When PbS(100) on a SiS2(010) substrate is calculated with r2SCAN+rVV10, the work of separation W_sep is 0.23 J m-2, the shortest interatomic distance across the interface is 3.41 Å and the interface dipole barrier is 0.05 eV.